* AuPd$_{6}$Fe in P4/mmm: r2SCAN+DMFT at 600 K with a fixed double counting, paramagnetic band gap of the paramagnetic state from DMFT 0.0 eV, largest unscreened (instantaneous) local moment along one axis within DMFT 3.30 μB, largest long-lived local moment along one axis in paramagnetic DMFT 3.20 μB
* SnSr$_{3}$OS$_{4}$ in I$\bar{4}$3m: DFT-r2SCAN volume 25 Å³/atom
* V$_{2}$Nb$_{2}$Eu in P$\bar{3}$m1: DFT-r2SCAN (remark: the magnetic order is undecided) net spin moment 0.0 μB per atom
* FeTi$_{2}$N in P4/nmm: DFT-r2SCAN (remark: the magnetic order is undecided) net spin moment 0.0 μB per atom
* Al$_{2}$CaK$_{4}$H$_{12}$ in R$\bar{3}$m: DFT-r2SCAN shear modulus 19 GPa, Young's modulus E 46 GPa
* BaAl$_{2}$O$_{6}$Te in Pm: DFT-r2SCAN E$_{form}$ -2.6 eV/atom
* CoCuRbO$_{2}$ in P2$_{1}$: r2SCAN+U calculated density 4.25 g/cm3
* PdCr$_{4}$ in I4/mmm: r2SCAN+rVV10 net spin moment 0.0 μB per atom